SbVSe₄, ultrathin sheet, uniaxially strained in-plane by +0.8%, normal to a shortest lattice vector; DFT (PBE); N(E) within ~0.2 eV of E_F 0.569 states/eV per atom; largest on-site spin moment 0.867 Bohr magnetons
NiCoBr₄, ultrathin sheet, in-plane strain: +2.25%, biaxial; LDA+U; ionization energy 7.13 eV
PtTiSe₄ in P2/m, #10, in the unit cell of NbPtSe₄; GFN1-xTB (tight binding); N(E) within ~0.2 eV of E_F 0.711 states/eV per atom
Hf2VNbO8 in Pmm2; r2SCAN meta-GGA; calculated VBM–CBM gap 0.00 eV
Zn₃V in Pm-3m, #221, under biaxial strain of -4.5% in the (001) plane, other dimensions fixed; DFT (PBE); N(E) within ~0.2 eV of E_F 0.451 states/eV per atom; mean magnitude of the group velocity on the Fermi surface 3.784 10⁵ m/s; strain energy 54.15 meV/atom; ⟨σ_∥⟩ (tension positive) -15.63 GPa
ordered GaAs₀.₅Sb₀.₅ in R3m, #160, in the unit cell of In₂AsSb; PET-MAD-S 1.6 (machine-learned potential) (remark: without LO-TO splitting); maximum zone-center phonon frequency (no LO-TO splitting) 194 cm⁻¹
Ni₃Fe₂EuP₃ in Cmcm, #63; PBE+U; mean atomic volume 13.4 Å³/atom
SnSi₂Ge₃ in P3m1, #156, +1% [0001] uniaxial strain, lateral dimensions fixed; DFT-LDA; strain energy 1.106 meV/atom; axial stress under uniaxial loading (tensile positive) 1.534 GPa
Cu₃Ca₂SrO₆ in Cmmm, #65; MACE-MPA-0 (machine-learned potential) (remark: without LO-TO splitting); maximum zone-center phonon frequency (no LO-TO splitting) 540 cm⁻¹
WMoS2Se2 in P-6m2, +1% uniaxial strain along [1-100]; PBE+D3(BJ); mean atomic volume 18.6 Å³/atom
CrRuCa₂O₆ in P4/mmm, #123; PBE+U; enthalpy of formation -2.41 eV atom⁻¹
WHfN in P31m, #157, biaxially strained by +1.6% in the (11-20) plane; DFT-LDA; mean atomic volume 13.3 Å³/atom
Ge3Si3N8 in Pm, -1% biaxial strain in the (010) plane; HSE06@PBE; calculated VBM–CBM gap 4.94 eV
gallium(III) antimonide (GaSb); PW91; bulk modulus K 46 GPa [experimental value: bulk modulus = 56.5 GPa]
MoZrTi₂Si₄ in Pm, #6; DFT (PBE); shortest center-to-vertex distance in the Zr coordination polyhedron 2.616 Å; longest Zr–neighbour distance in the first coordination sphere 2.851 Å
ordered Al₀.₇₅In₀.₂₅ in Pm-3m, #221, biaxially strained by +0.75% in the (111) plane; DFT (PBE); cell length a 4.259 Å; ρ 4.208 g/cc; average distance from each atom to its closest neighbor 2.994 Å; shortest center-to-vertex distance in the In coordination polyhedron 2.994 Å; longest In–neighbour distance in the first coordination sphere 3.029 Å; perpendicular strain ε_⊥ along the (111) normal -1.002 %